Computed values

Calculations on InZr$_2$Sb$_3$ (space group P$\bar{4}$m2, No. 115) with r²SCAN yield a colour CIELAB (L*) of 73, a colour CIELAB (a*) of -1, a colour CIELAB (b*) of -5 and a colour CIELAB (C*) of 5. With r²SCAN, we obtain for Cu3Bi (space group Pm-3m) a colour CIELAB (L*) of 82, a colour CIELAB (a*) of 0.00, a colour CIELAB (b*) of -1 and a colour CIELAB (C*) of 1. Calculations on ZnCu$_4$Pd$_7$ (space group P$\bar{3}$m1, No. 164) with r²SCAN yield a colour CIELAB (L*) of 82, a colour CIELAB (a*) of 0.00, a colour CIELAB (b*) of 6 and a colour CIELAB (C*) of 6. With r²SCAN, we obtain for Al$_2$IrV (space group Fm$\bar{3}$m, No. 225) a colour CIELAB (L*) of 63, a colour CIELAB (a*) of -2, a colour CIELAB (b*) of -8 and a colour CIELAB (C*) of 8. Calculations on Ga$_3$Pd$_2$ (space group P$\bar{3}$m1, No. 164) with r²SCAN yield a colour CIELAB (L*) of 80, a colour CIELAB (a*) of -1, a colour CIELAB (b*) of 2 and a colour CIELAB (C*) of 2. With r²SCAN, we obtain for Cr$_2$CAs (space group R$\bar{3}$m, No. 166) a colour CIELAB (L*) of 80, a colour CIELAB (a*) of 0.00, a colour CIELAB (b*) of 5 and a colour CIELAB (C*) of 5. With r²SCAN, we obtain for Pt$_2$Mg$_3$ (space group P$\bar{3}$m1, No. 164) a colour CIELAB (L*) of 81, a colour CIELAB (a*) of 0.00, a colour CIELAB (b*) of -2 and a colour CIELAB (C*) of 2. Calculations on PtLa$_6$Se$_2$S$_3$ (space group C2/m, No. 12) with r2SCAN+rVV10 yield a colour CIELAB (L*) of 51, a colour CIELAB (a*) of 29, a colour CIELAB (b*) of 5 and a colour CIELAB (C*) of 29. With r²SCAN, we obtain for Fe4Ir2GaSi (space group P-4m2) a colour CIELAB (L*) of 82, a colour CIELAB (a*) of -2, a colour CIELAB (b*) of 14 and a colour CIELAB (C*) of 14. With r²SCAN, we obtain for Sc3ZrB8 (space group P6/mmm) a colour CIELAB (L*) of 69, a colour CIELAB (a*) of -4, a colour CIELAB (b*) of -4 and a colour CIELAB (C*) of 6. With r²SCAN, we obtain for Ba6Sr2RhPt (space group Fm-3m) a colour CIELAB (L*) of 76, a colour CIELAB (a*) of 6, a colour CIELAB (b*) of 4 and a colour CIELAB (C*) of 7. With r²SCAN, we obtain for Rh$_7$ScCa$_2$P$_3$ (space group I$\bar{4}$m2, No. 119) a colour CIELAB (L*) of 79, a colour CIELAB (a*) of 3, a colour CIELAB (b*) of 4 and a colour CIELAB (C*) of 5.